formula; space group; functional; result
K1 Sm1 Te2; R-3m; r2SCAN+rVV10; occupied Te 5p band center relative to the valence band maximum -1.62 eV
Cd1 Ce1 Rb1 S3; Cmcm; r2SCAN+rVV10; "occupied Cd 4d band center relative to the valence band maximum -9.45 eV; n(S 3p) per atom summed over filled states 4.9; occupied S 3p band center relative to the valence band maximum -3.12 eV"
Al2 La6 Se14 Si1; P3; r2SCAN+rVV10; occupied Se 4p band center relative to the valence band maximum -2.13 eV
P1 Rb1 S10 V2; Pc; r2SCAN+rVV10; occupied S 3p band center relative to the valence band maximum -3.37 eV
Br5 K4 Tl1; I4/m; r2SCAN+rVV10; occupied Br 4p band center relative to the valence band maximum -1.56 eV
Br8 Cr1 Rb3 Tl3; C2/m; r2SCAN+U+rVV10; "occupied Cr 3d band center relative to the valence band maximum -1.77 eV; n(Br 4p) per atom summed over filled states 5.6; occupied Br 4p band center relative to the valence band maximum -2.57 eV"
Rb2TaNiS4; Fddd; r2SCAN+rVV10; occupied S 3p band center relative to the valence band maximum -3.20 eV
Ag1 Cl6 Rb2 Y1; P21/c; r2SCAN+rVV10; occupied Cl 3p band center relative to the valence band maximum -2.25 eV